[PBEsol at r2SCAN's lattice] zinc-blende InP (F-43m), O on P's site next to Si on In's site, charge 0, Cs symmetry: Si-O bond distance at the defect in the 64-site cell with one k-point = 1.636 Å